Calculated properties

Crystal	Space group	Case	Functional	Remark	Result
FeCoB	#69	-	PBE	-	electronic density of states near the Fermi level (within about 0.2 eV) 0.692 states/eV per atom; spin polarization near EF -23.34 %; maximum spin magnetic moment on a single atom 1.983 Bohr magnetons
PdCo2Ni	#11	biaxially strained by +2% in the (100) plane	PBEsol	-	electronic density of states near the Fermi level (within about 0.2 eV) 1.027 states/eV per atom; spin polarization near EF -69.85 %; maximum spin magnetic moment on a single atom 1.759 Bohr magnetons; energy relative to the unstrained structure 11.19 meV atom⁻¹; average of the two in-plane principal stresses (tension taken as positive) 7.629 GPa
ordered Hf0.5Ti0.5Se2	#12	(001) in-plane biaxial strain of -2.25%, no out-of-plane cell relaxation	LDA	-	electronic density of states near the Fermi level (within about 0.2 eV) 0.225 states/eV per atom
hcp Ta	P63/mmc	-	LDA	-	electronic density of states near the Fermi level (within about 0.2 eV) 1.233 states/eV per atom; avg. Fermi velocity vF 4.931 10⁵ m/s; energy relative to the body-centred cubic (bcc) structure 308.4 meV atom⁻¹
Sc3W3Bi2	Amm2	at 2 GPa	optB88-vdW	-	electronic density of states near the Fermi level (within about 0.2 eV) 0.939 states/eV per atom
CrSnF6	#148	-	LDA	-	electronic density of states near the Fermi level (within about 0.2 eV) 0.328 states/eV per atom; spin polarization near EF -0.95 %; maximum spin magnetic moment on a single atom 2.982 Bohr magnetons
ordered W0.875Mo0.125	#115	-	r2SCAN	doubtful	electronic density of states near the Fermi level (within about 0.2 eV) 0.346 states/eV per atom
PtTl4	#229	at p = 1 GPa	PBEsol	-	electronic density of states near the Fermi level (within about 0.2 eV) 0.600 states/eV per atom
FeB-type YNi	#62	-	SCAN	-	electronic density of states near the Fermi level (within about 0.2 eV) 0.692 states/eV per atom
rock salt HgSe	#225	-	MS2	-	electronic density of states near the Fermi level (within about 0.2 eV) 0.493 states/eV per atom; avg. Fermi velocity vF 6.644 10⁵ m/s
Al4C2Ge	#160	-	LDA	-	electronic density of states near the Fermi level (within about 0.2 eV) 0.268 states/eV per atom
Hf2MoCN2	#164	-	r2SCAN	-	electronic density of states near the Fermi level (within about 0.2 eV) 0.367 states/eV per atom
IrCoSi4	#123	-	PBE	-	electronic density of states near the Fermi level (within about 0.2 eV) 0.352 states/eV per atom
CuAsTe2	P-4m2	-	PBEsol	-	electronic density of states near the Fermi level (within about 0.2 eV) 0.287 states/eV per atom; avg. Fermi velocity vF 4.117 10⁵ m/s
CoAuSi2	#31	-	PBEsol	-	electronic density of states near the Fermi level (within about 0.2 eV) 0.350 states/eV per atom
CaInAs	#194	fixed CaAgAs cell	PBE	doubtful	electronic density of states near the Fermi level (within about 0.2 eV) 0.521 states/eV per atom
Mn3Sn	#194	NM calculation	r2SCAN	-	electronic density of states near the Fermi level (within about 0.2 eV) 2.383 states/eV per atom
TlAl2CAs	#99	biaxially strained by +2% in the (001) plane	PBEsol	doubtful: the average over energy may be far from the value at the Fermi level itself, and can even change the other way	electronic density of states near the Fermi level (within about 0.2 eV) 0.068 states/eV per atom
SnTa2CGe2	I-4m2	-	RPBE	doubtful	electronic density of states near the Fermi level (within about 0.2 eV) 0.620 states/eV per atom
ordered PtNiGe0.5Si1.5	#6	biaxially strained by -0.8% in the (100) plane	PBE	-	electronic density of states near the Fermi level (within about 0.2 eV) 0.345 states/eV per atom; average of the two in-plane principal stresses (tension taken as positive) -2.108 GPa
TaRu2Al	#123	strained +1.5% in shear between [100] and [001]	r2SCAN	-	electronic density of states near the Fermi level (within about 0.2 eV) 0.205 states/eV per atom; avg. Fermi velocity vF 4.993 10⁵ m/s; energy relative to the unstrained structure 1.235 meV atom⁻¹; shear stress τ 1.798 GPa
Nb2VN3	Immm	-	PBEsol	-	electronic density of states near the Fermi level (within about 0.2 eV) 0.595 states/eV per atom; spin polarization near EF 18.30 %; maximum spin magnetic moment on a single atom 0.898 Bohr magnetons
elpasolite Rb2KVF6	-	uniaxial ε_[111] = -3.6%, ε⊥ = 0	PBEsol	-	electronic density of states near the Fermi level (within about 0.2 eV) 0.750 states/eV per atom; spin polarization near EF 100 %; maximum spin magnetic moment on a single atom 1.838 Bohr magnetons; energy relative to the unstrained structure 4.954 meV atom⁻¹; uniaxial stress (tension positive) -2.189 GPa
AgInOS	#156	at p = 4 GPa	revPBE	-	electronic density of states near the Fermi level (within about 0.2 eV) 0.414 states/eV per atom; avg. Fermi velocity vF 2.735 10⁵ m/s
Ru3C	#63	at p = 6 GPa	PBEsol	-	electronic density of states near the Fermi level (within about 0.2 eV) 0.925 states/eV per atom
WMoB	#156	fixed WMoC cell	revTPSS	-	electronic density of states near the Fermi level (within about 0.2 eV) 0.381 states/eV per atom; avg. Fermi velocity vF 6.023 10⁵ m/s
WTiS3Se	P3m1	-	GFN1-xTB (tight binding)	doubtful: it relaxed to a cell whose proportions differ from the given one's by over 8%	electronic density of states near the Fermi level (within about 0.2 eV) 0.502 states/eV per atom
CdGa2SnO6	#187	at p = 9 GPa	r2SCAN	-	electronic density of states near the Fermi level (within about 0.2 eV) 0.092 states/eV per atom
Mn2ZnAl	#123	-	PBE	-	electronic density of states near the Fermi level (within about 0.2 eV) 0.681 states/eV per atom; avg. Fermi velocity vF 3.812 10⁵ m/s; spin polarization near EF -46.00 %; maximum spin magnetic moment on a single atom 2.462 Bohr magnetons
LiAgSn2	P-3m1	at 0.5 GPa	PBE	-	electronic density of states near the Fermi level (within about 0.2 eV) 0.386 states/eV per atom; avg. Fermi velocity vF 9.516 10⁵ m/s
PtPdNi2Si4	#6	biaxially strained by -2% in the (001) plane	PBE	-	electronic density of states near the Fermi level (within about 0.2 eV) 0.327 states/eV per atom; energy relative to the unstrained structure 8.866 meV atom⁻¹; average of the two in-plane principal stresses (tension taken as positive) -5.230 GPa
CoNiSi2	#31	(100) in-plane biaxial strain of +2%, no out-of-plane cell relaxation	LDA	-	electronic density of states near the Fermi level (within about 0.2 eV) 0.393 states/eV per atom